DFT results

a free-standing (100) film of 8 cation layers cut from anatase (I41/amd) TiO2, 2×1 cell, with 4 HCl taken up on each face per 72 Å² cell by r2SCAN+rVV10 (remark: not checked against measurements; these methods wrongly put other TiO2 phases below rutile) -> energy relative to the bulk rutile (P42/mnm) phase and free HCl at 0 K -53.0 meV per cation, energy of the crystal that it was cut from relative to the bulk rutile (P42/mnm) phase -4.3 meV per cation